Calculated properties

Formula & Space group & Case & Theory & Remark & Density of states within about 0.2 eV of the Fermi level [states/eV per atom] \\
\hline
YScAu$_2$Ge$_2$ & P3m1 & -0.8% isotropic strain within the (0001) plane & rev-vdW-DF2 & doubtful: the average over energy may be far from the value at the Fermi level itself, and can even change the other way & 0.325 \\
GeTe$_3$ & P4/mmm & - & r²SCAN+SOC & doubtful & 0.396 \\
hafnium tin carbide MAX phase & - & - & SOGGA & - & 0.359 \\
La$_2$Al$_3$Ga & Pmm2 & lattice fixed to that of La$_2$Al$_3$Si & DFT (PBEsol) & doubtful & 0.739 \\